1. Co impurity at the (10$\bar{1}$3) symmetric tilt boundary with [1$\bar{2}$10] tilt axis in hexagonal close-packed Ru, one solute atom per 0.67 nm²: DFT (r2SCAN) (remark: not checked against measurements; the host has moments that may be an artifact) free-surface segregation energy from a substitutional site in bulk Ru (negative if bound) (solute at its most stable site on either fracture surface) -0.80 eV